{"formula": "Hf2TaZn", "sg": "P4/mmm", "xc": "DFT-r2SCAN", "average interband ε₂ between 800 and 2500 nm": 24}
{"formula": "RhPd6Zn5", "sg": "Cmmm", "xc": "DFT-r2SCAN", "average interband ε₂ between 800 and 2500 nm": 48}
{"formula": "CaZn3Si2", "sg": "C2/m", "xc": "DFT-r2SCAN", "average interband ε₂ between 800 and 2500 nm": 26}
{"formula": "Ta4NbW5", "sg": "P4/mmm", "xc": "DFT-r2SCAN", "average interband ε₂ between 800 and 2500 nm": 21}
{"formula": "ScMg2Pt9", "sg": "P4/mmm", "xc": "DFT-r2SCAN", "average interband ε₂ between 800 and 2500 nm": 33}
{"formula": "InNb4S8", "sg": "P6_3/mmc", "xc": "DFT-r2SCAN", "average interband ε₂ between 800 and 2500 nm": 6.2}
{"formula": "CaMgGa3", "sg": "I-4m2", "xc": "DFT-r2SCAN", "average interband ε₂ between 800 and 2500 nm": 21}
{"formula": "Sc4IrZnGa2", "sg": "R-3m", "xc": "DFT-r2SCAN", "average interband ε₂ between 800 and 2500 nm": 32}
{"formula": "Sr3Pt2Cu4", "sg": "C2/m", "xc": "DFT-r2SCAN", "average interband ε₂ between 800 and 2500 nm": 16}
{"formula": "CaGaAl", "sg": "Pnma", "xc": "DFT-r2SCAN", "average interband ε₂ between 800 and 2500 nm": 27}
{"formula": "Pt8Ga2As", "sg": "P4/mmm", "xc": "DFT-r2SCAN", "average interband ε₂ between 800 and 2500 nm": 30}
{"formula": "Ti4ZnC3", "sg": "P6_3/mmc", "xc": "DFT-r2SCAN", "average interband ε₂ between 800 and 2500 nm": 37}
{"formula": "Ca2Zn15Ga2", "sg": "R-3m", "xc": "DFT-r2SCAN", "average interband ε₂ between 800 and 2500 nm": 64}
{"formula": "Ti3ZnGa2", "sg": "P4/mmm", "xc": "DFT-r2SCAN", "average interband ε₂ between 800 and 2500 nm": 33}
{"formula": "Pt2Cu5Au2", "sg": "C2/m", "xc": "DFT-r2SCAN", "average interband ε₂ between 800 and 2500 nm": 34}
{"formula": "SrRu2Ge2", "sg": "I4/mmm", "xc": "DFT-r2SCAN", "average interband ε₂ between 800 and 2500 nm": 27}
{"formula": "Zr4GaSi", "sg": "P4/mcc", "xc": "DFT-r2SCAN", "average interband ε₂ between 800 and 2500 nm": 33}
{"formula": "Hf2Rh2In", "sg": "P4/mbm", "xc": "DFT-r2SCAN", "average interband ε₂ between 800 and 2500 nm": 41}
{"formula": "Y6ScS8", "sg": "Fm-3m", "xc": "DFT-r2SCAN", "average interband ε₂ between 800 and 2500 nm": 5.8}
{"formula": "HfNbCu2Sn4", "sg": "P4mm", "xc": "DFT-r2SCAN", "average interband ε₂ between 800 and 2500 nm": 35}
{"formula": "Mo2AlSi3", "sg": "P4mm", "xc": "DFT-r2SCAN", "average interband ε₂ between 800 and 2500 nm": 11}
{"formula": "Zr5Ru4Ag", "sg": "P4/mmm", "xc": "DFT-r2SCAN", "average interband ε₂ between 800 and 2500 nm": 39}
{"formula": "LaIr2GeAs", "sg": "P4/nmm", "xc": "DFT-r2SCAN", "average interband ε₂ between 800 and 2500 nm": 28}
{"formula": "CaAl2Sn2", "sg": "P-3m1", "xc": "DFT-r2SCAN", "average interband ε₂ between 800 and 2500 nm": 3.0}
{"formula": "Ni2Sb3Te", "sg": "Pm", "xc": "DFT-r2SCAN", "average interband ε₂ between 800 and 2500 nm": 28}
{"formula": "Rh2TaGe", "sg": "Cmcm", "xc": "DFT-r2SCAN", "average interband ε₂ between 800 and 2500 nm": 23}
{"formula": "TiCoIn", "sg": "Cmcm", "xc": "DFT-r2SCAN", "average interband ε₂ between 800 and 2500 nm": 37}
{"formula": "Cr5Rh", "sg": "P4/mmm", "xc": "DFT-r2SCAN", "average interband ε₂ between 800 and 2500 nm": 26}
{"formula": "LaRhCu", "sg": "P-6m2", "xc": "DFT-r2SCAN", "average interband ε₂ between 800 and 2500 nm": 24}
{"formula": "Mg2ZrPd9", "sg": "P4/mmm", "xc": "DFT-r2SCAN", "average interband ε₂ between 800 and 2500 nm": 25}
{"formula": "Pd5Cu2Au4", "sg": "C2/m", "xc": "DFT-r2SCAN", "average interband ε₂ between 800 and 2500 nm": 42}
{"formula": "ScPd8Al2", "sg": "Immm", "xc": "DFT-r2SCAN", "average interband ε₂ between 800 and 2500 nm": 36}